{"formula": "(100) surface of Si0.5Ge0.5, reconstructed p(2×2) with buckled dimers and initially bare, after adsorbing 13.1 Br per square nanometre", "case": "in-plane supercell area: 1.23 nm2", "xc": "r2SCAN+rVV10", "remark": "a rebuilt layer, which a real surface needn't reach; from a provisional projection; one random arrangement of the alloy", "⟨ICOHP⟩ of intact Si–Ge back bonds before modification (lifted surface Si bearing 3 added Br) [eV]": -5.08, "mean ICOHP of unbroken Si–Ge backbonds after surface modification (lifted surface Si bound to 3 added Br) [eV]": -4.89}
{"formula": "(10-10) surface of wurtzite ZnO with 3.0 HCl per nm² adsorbed on the bare surface", "case": "in-plane supercell area: 1.34 nm2", "xc": "HSE06//r2SCAN+rVV10", "valence band maximum of the slab's upper half relative to vacuum [eV]": -7.64, "conduction band minimum of the slab's upper half relative to vacuum [eV]": -4.63}